First-principles data

- orthorhombic perovskite CaVO3: r²SCAN+U atomic volume 11 Å3/atom
- tetragonal Al2TiS4 (space group P4_122): r²SCAN+rVV10 heat of formation -1.3 eV per atom
- triclinic Ba2CaRuSb3 (space group P1), compare: mixture: PBEsol against the same mixture relaxed again PBEsol energy relative to the mixture of competing phases 72 meV/atom
- cubic cadmium selenide(100) (space group I432): r²SCAN+rVV10 specific surface energy 0.2 J/m²
- triclinic Ag2ScCl7 (space group P-1): r²SCAN+rVV10 heat of formation -1.3 eV per atom
- Co2NiPd (space group P4/mmm): DFT-r2SCAN atomic volume 12 Å3/atom
- trigonal Fe18C5 (space group P312): DFT-r2SCAN site magnetic moment (max.) 2.62 Bohr magnetons, J_s 2.11 T, magnitude of the spin polarization at the Fermi level 59 %, magnetic energy difference ΔE = E_other − E_FM (lowest-energy other order) 46 meV per magnetic atom
- cubic Zr3Mn3N (space group Fd-3m): DFT-r2SCAN site magnetic moment (max.) 3.48 Bohr magnetons, J_s 0.01 T, magnitude of the spin polarization at the Fermi level 9 %